Computed values

* RuNi4Al5 (C2/m, no. 12): r²SCAN E_form -0.69 eV/atom
* InBiS (C2/m, no. 12), 2D form, 1 layer thick: r²SCAN+D3(BJ) E_form -0.36 eV/atom
* PbSnSSe (Pm, no. 6), 2D form, 1 layer thick: r²SCAN (remark: doubtful: it includes the strain energy of another functional's geometry) E_form -0.52 eV/atom
* Bi3As5Te6 (Pm, no. 6): revTPSS (remark: doubtful: it includes the strain energy of another functional's geometry) E_form -0.03 eV/atom
* Ag2AuVSe4 (P-42m): PBEsol E_form -0.26 eV/atom
* Mo2S2SeTe (C2/m, no. 12), 2D form, 1 layer thick: r²SCAN+rVV10 E_form -0.72 eV/atom
* La3Rh4Ga2 (C2/m, no. 12): PBEsol E_form -0.74 eV/atom
* SrGaTaO5 (C2/c, no. 15): SCAN+rVV10 (remark: doubtful: it includes the strain energy of another functional's geometry) E_form -2.99 eV/atom